Computed values

Compound, Space group, System, Method, Remark, Result
NaSb3O9, "P6/mmm, No. 191", +1% biaxial strain in the (0001) plane, DFT-PBE, doubtful, "near-Fermi-level density of states (DOS, window half-width ≈ 0.4 eV) 0.526 states/eV per atom"
Ni3Pt2Fe3, "Pmmm, No. 47", +4.5% shear strain between [100] and [010], EAM (force field), -, ΔE vs. the undeformed cell 6.446 meV per atom; tangential stress 3.953 GPa
MoW2NbSe8, "Pmm2, No. 25", +1.5% biaxial strain in the (010) plane, GFN1-xTB (tight binding), -, ΔE vs. the undeformed cell 4.425 meV per atom; average in-plane stress (tensile positive) 2.335 GPa
MoW, "Cmmm, No. 65", +2% biaxial strain in the (001) plane, DFT-r2SCAN, "doubtful: the k-mesh, or the interpolation on it, may be too coarse", "near-Fermi-level density of states (DOS, window half-width ≈ 0.2 eV) 0.483 states/eV per atom"
orthorhombic perovskite sodium magnesium fluoride, -, "+4.5% uniaxial strain along [100], other dimensions held", HSE03, -, calculated energy gap 8.61 eV
CdZnS2, P3m1, +1% biaxial strain in the (0001) plane, PBE+D3(BJ), -, calculated energy gap 1.42 eV
WMo3S7Te, P3m1, +1% biaxial strain in the (0001) plane, PBE+D3(BJ), -, strain perpendicular to the (0001) plane -0.328 %
AgCo, P-6m2, -, DFT-PBEsol, -, net magnetic moment μ 0.82 Bohr magnetons per atom
sodium yttrium sulfide, "R-3m, No. 166", -, DFT-PBE, -, K_0 46 GPa
Ge3As4, "P6_3/m, No. 176", -, DFT (LDA), -, volume per atom 25.5 Å^3/atom
Sn2Rb2O3, "R-3m, No. 166", on the lattice of K2Sn2O3, DFT-PBE, -, average nearest-neighbor distance ⟨d_NN⟩ 2.344 Å; mean distance d_avg of the 6 nearest atoms from the Rb site 3.030 Å
SiSn, "Ama2, No. 40", -, DFT-PBEsol, -, cell parameter a 4.216 Å; b lattice parameter 11.99 Å; lattice constant c 8.508 Å; ρ 4.533 g/cm^3; average nearest-neighbor distance ⟨d_NN⟩ 2.488 Å
Al2GaInO6, "Cm, No. 8", -0.5% biaxial strain in the (001) plane, DFT-PBE, -, cell parameter a 12.43 Å; b lattice parameter 3.069 Å; lattice constant c 5.975 Å; ρ 5.008 g/cm^3; average nearest-neighbor distance ⟨d_NN⟩ 1.872 Å; shortest center-to-vertex distance in the Ga coordination polyhedron 1.936 Å
CsRbPb2Cl6, P4/mmm, -, DFT-PBEsol, -, ρ 3.965 g/cm^3; average nearest-neighbor distance ⟨d_NN⟩ 3.034 Å; cell parameter a 5.615 Å; lattice constant c 11.23 Å; mean distance d_avg of the 2 nearest atoms from the Cl site 2.808 Å
CdGeI6, -, "2D sheet, +1.6% biaxial strain in its plane", DFT-r2SCAN, -, EA 5.78 eV
AlInSe2Te, "Cm, No. 8", +1.5% uniaxial strain along [100], r2SCAN+rVV10, -, "near-Fermi-level density of states (DOS, window half-width ≈ 0.2 eV) 0.059 states/eV per atom"